Computed values

Crystal & Space group & System & Theory & Remark & Result & lab value \\
\hline
AuGaSeTe & - & sheet & rSCAN & doubtful & work function 4.8 eV & - \\
Mg$_3$ZnO$_4$ (magnesium zinc oxide) & Pm-3m, No. 221 & - & GGA-PBEsol & doubtful: it includes the strain energy of another functional's geometry & ΔE relative to R-3m -5.54 meV atom⁻¹ & - \\
In$_2$CO & P-6m2, No. 187 & - & GGA-PBEsol & - & mean atomic volume 15 A^3/atom & - \\
33R-silicon carbide & R3m, No. 160 & +0.8% [0001] uniaxial strain & GGA-PBEsol & - & calculated smallest direct gap 3.004 eV & unstrained SiC (cubic, F-43m): smallest direct gap = 6.0 eV (300 K) \\
zinc oxide (ZnO) & R-3m, No. 166 & at the lattice parameters of NiO & DFT-LDA & - & calculated electronic band gap 1.5 eV & unstrained ZnO (P63mc): band gap = 3.2 eV (300 K) \\
silicon diselenide (SiSe$_2$) & Ibam, No. 72 & - & PBE+D3 & - & calculated electronic band gap 1.5 eV & SiSe2 (phase not stated): band gap = 2.4 eV \\
intermetallic CuAl$_4$ & Ccce, No. 68 & at a pressure of 10 GPa & MACE-MPA-0 (machine-learned potential) & doubtful: it relaxed to a cell whose proportions differ from the given one's by over 8% & mean atomic volume 15 A^3/atom & - \\
LaSb$_2$FeO$_6$ & R3, No. 146 & at a pressure of 5 GPa & PET-OMat-S (machine-learned potential) & - & mean atomic volume 14 A^3/atom & - \\